r²SCAN predicts that Bi₂MnGeTe₅ in P3m1, trigonal has a magnetic moment of 0.56 μB/atom.
PET-MAD-S 1.6 (machine-learned potential) predicts that InGaAsSb in P3m1 has an elastic constant C44 of 23.24 GPa, a Poisson's ratio (Hill average) of 0.269, a Vickers hardness (empirical estimate) of 4.294 GPa, a longitudinal speed of sound in a polycrystal of 4.038 km/s, a transverse speed of sound in a polycrystal of 2.270 km/s and an elastic Debye temperature of 245.7 K.
PBEsol gives TaNbP₂ in Imm2, orthorhombic (+1.6% (001) biaxial strain) an energy relative to the unstrained cell of 8.898 meV/atom and a mean in-plane stress, positive in tension of 5.929 GPa.
PBE gives TiVC in R3m a volume of 12.1 Å³/atom.
PBEsol predicts that GeTiO3 in P4mm has a lowest optical phonon at the zone centre (negative if imaginary) of -107.7 cm⁻¹.
PET-OMat-S (machine-learned potential) predicts that Sr₂HfTiO₆ in P4/mmm, tetragonal has a volume of 13.2 Å³/atom.
PBE gives HfCoNiSi2 in C2 a density of states within about 0.4 eV of the Fermi level of 0.614 states/eV per atom, a spin polarisation near the Fermi level of 0.59 %, a largest spin moment on one atom of 0.278 μB and an energy relative to the I-4m2 order of -9.760 meV/atom.
PBE gives chalcopyrite MgSiAs₂ in I4̄2d, tetragonal a volume of 24.1 Å³/atom.
PET-MAD-S 1.6 (machine-learned potential) predicts that SnSi2 in I-4m2 (+1.6% biaxial strain in the (110) plane, other dimensions held) (remark: without LO-TO splitting) has a highest zone-center phonon of 425 cm-1.
PBE gives Cs₂PbSnBr₅Cl in Amm2, orthorhombic a calculated band gap of 0.84 eV.
r²SCAN gives NaLiY₂S₄ in P1, triclinic (Cm configuration) a density of 3.256 g/cm³ and a mean distance to the nearest neighbour of 2.680 Å.
PBEsol predicts that Pb₄C₃Ge in Amm2, orthorhombic (-2% uniaxial strain parallel to [001]) has a lattice constant a of 3.862 Å, a lattice constant b of 8.013 Å, a lattice constant c of 11.07 Å, a density of 9.084 g/cm³, a mean distance to the nearest neighbour of 2.350 Å and a shortest distance from Ge to its first shell of neighbours of 2.591 Å.